compound & space group & system & theory & heat of solution of Yb on Sc's site [eV] & heat of solution of Yb on Sc's site at saturation [eV] & change of volume by one atom of Yb on Sc's site [Å³] \\
\hline
ScTi9N9 & P-1, No. 2 & Yb at infinite dilution & DFT-PBEsol & -0.15 & 0.30 & 3.5 \\